compound  case  theory  remark  dissolution energy of rutile TiO2 with displaced host cations forming monoclinic HfO2 [eV per Ti]
a free-standing (111) film of 6 cation layers cut from polar orthorhombic (Pca21) Hf0.5Zr0.5O2  polar axis c, Hf and Zr in alternate planes, with 1 × (OH⁻ added on the positive face and H⁺ added on the negative face), doped with 1 Ti for Hf per 45 Å² cell, dopants in the outermost cation layer at the polarization's negative face  PBEsol on r2SCAN+rVV10 geometries  not checked against measurements  0.078